DFT results

At the PBEsol level, the (0001) surface of Cu2Al3 in P-3m1 (10.1 Å film) (remark: doubtful: it includes the strain energy of another functional's geometry) shows a γ_surf of 1.39 J m-2.
According to PBEsol, a (112̄0) slab of CdMgSTe in P3m1, No. 156 (8.6 Å thin film) has a γ_surf of 0.27 J m-2.
According to GLLB-SC, the (110) surface of galena (PbS) in Fm-3m (8.3 Å film) has a theoretical lowest direct bandgap of 2.696 eV. In the lab, bulk PbS (rocksalt, Fm-3m) shows a smallest direct gap of 0.41 eV (300 K, direct).
According to LDA, TaWC in P3m1 has a N(E) within ~0.2 eV of EF of 0.325 states/eV per atom and an average Fermi velocity of 6.767 10⁵ m/s.
According to PBE, C54 TiSi₂ has a N(E) within ~0.2 eV of EF of 0.363 states/eV per atom.
At the r²SCAN level, a (0 1 0) slab of PbCd₄S₅ in C2/m, No. 12 (3.9 Å thin film) shows a γ_surf of 0.40 J m-2.
According to optB88-vdW, PdPtSTe in R3m, No. 160 has a N(E) within ~0.2 eV of EF of 0.606 states/eV per atom and an average Fermi velocity of 5.624 10⁵ m/s.
At the r²SCAN level, Sn substituting for Ge in diamond-cubic Ge in Fd-3m (1 in 32) shows a length of lattice vector a of 5.703 angstrom, an average nearest-neighbor distance at the 4-coordinate dopant site of 2.598 angstrom and a lattice volume change on a per-atom basis of 1.446 %.